Computed values

formula  system  method  remark  result
wurtzite Al0.67Sc0.33N(0001) sandwiched between short-circuited Ru(0001) electrodes  8 cation planes thick, ordered alloy with zigzag chains of the rarer cation, hcp Ru strained to fit the film, abrupt single-domain model, with 1/3 N removed for each outermost cation at its top interface, polarized away from the top interface, planes counted from the interface that the polarization points away from  r²SCAN+rVV10  not checked against measurements  mean Bader charge per cation in cation plane 7 2.22 e; mean Bader charge per cation in cation plane 8 2.12 e
ferroelectric Pca2_1 Hf0.5Zr0.5O2(001) film sandwiched between O-terminated RuO2(100) electrodes under short-circuit conditions  8 cation planes thick, ordered alloy, rutile RuO2 strained to fit the film, abrupt single-domain model, polarization counted from cubic fluorite, with 1/2 O added for each outermost cation at its top interface, polarized away from the top interface, planes counted from the interface that the polarization points away from  r²SCAN+rVV10  not checked against measurements; the film became distorted at an interface  mean Bader charge per cation in cation plane 7 2.66 e; mean Bader charge per cation in cation plane 8 2.63 e
a shorted capacitor of polar (Pca21) Hf0.5Zr0.5O2 (001) between Ti-ended TiN(111) electrodes  8 cation planes thick, ordered alloy, rock-salt TiN strained to fit the film, abrupt single-domain model, polarization counted from cubic fluorite, with Hf in place of all the outermost cations at its top interface, polarized toward the top interface, planes counted from the interface that the polarization points away from  r²SCAN+rVV10  not checked against measurements  mean Bader charge per cation in cation plane 7 2.65 e; mean Bader charge per cation in cation plane 8 1.97 e
wurtzite Al0.67Sc0.33N(0001) grown on Pt(111) and capped with Au(111), under short-circuit conditions  8 cation planes thick, ordered alloy with zigzag chains of the rarer cation, fcc Pt and fcc Au strained to fit the film, abrupt single-domain model, polarized toward the top interface, planes counted from the interface that the polarization points away from  r²SCAN+rVV10  not checked against measurements  mean Bader charge per cation in cation plane 7 2.24 e; mean Bader charge per cation in cation plane 8 2.20 e
short-circuited Ir(001)/PbTiO3(001)/Ir(001) capacitor with a tetragonal P4mm film  N = 16 cation planes, terminations TiO2 (bottom) and PbO (top), Ir electrodes, fcc, in-plane lattice set by the film, sharp interfaces, single domain, P toward the top interface, planes indexed from the interface that P points away from  r²SCAN+rVV10  not checked against measurements  mean Bader charge per cation in cation plane 7 2.28 e; mean Bader charge per cation in cation plane 8 1.42 e; mean Bader charge per cation in cation plane 9 2.28 e; mean Bader charge per cation in cation plane 10 1.42 e; mean Bader charge per cation in cation plane 11 2.28 e; mean Bader charge per cation in cation plane 12 1.42 e